At the r²SCAN ΔSCF level, Sn on Ti's site in anatase TiO2 [I41/amd] (charge 0, atom: O with 2 Ti at 1.96 Å and 1 Sn at 2.06 Å, 2.1 Å from the defect) (remark: such values missed their lab check) shows a core-level O 1s binding-energy shift (relative to the perfect crystal) of -0.01 eV, an initial-state part of the O 1s shift (relative to the perfect crystal) of -0.14 eV and a final-state (screening) part of the O 1s shift (relative to the perfect crystal) of 0.13 eV.
At the PBEsol ΔSCF on r²SCAN geometries level, Si_Ga–H_i in monoclinic Ga2O3 (charge 0, on the Ga site with 4 O at 1.84 to 1.87 Å, atom: O with 1 Si at 1.73 Å and 3 Ga at 2.06 to 2.26 Å, 1.7 Å from the defect) (remark: such values missed their lab check) shows a core-level O 1s binding-energy shift (relative to the same site in the perfect crystal) of 0.01 eV and a core-level O 1s binding-energy shift (relative to the mean over O's sites in the perfect crystal) of 0.12 eV.
At the r²SCAN ΔSCF level, an O atom (neighbours Ga at 1.82 Å (which has 4 O), Zn at 1.92 Å (4 O), In at 2.19 Å (6 O)) in amorphous indium gallium zinc oxide with an atomic ratio of In:Ga:Zn = 1:1:4 (no defects, quench #2) (remark: not checked against measurements; a learned potential made the glass) shows a core-level O 1s binding-energy shift (relative to its element's mean in the defect-free film) of -0.03 eV.
According to PBEsol ΔSCF on r²SCAN+rVV10 geometries, an O atom (bonded to H and C, and to Ta of the surface) of intact adsorbed HCOOH on uncovered, distorted (100) face of TaN in its cubic phase (adsorption density 0.65 nm⁻²) (remark: not checked against measurements; the thin slab distorts; the surface is metastable, as it has a lower form; the slab is probably too thin, so it may be 0.4 eV off; at best metastable, as a reacted form is lower) has a core-level O 1s binding-energy shift (relative to O bonded to H and C in gaseous HCOOH, after adding the adsorbate-free surface's work function) of -3.74 eV.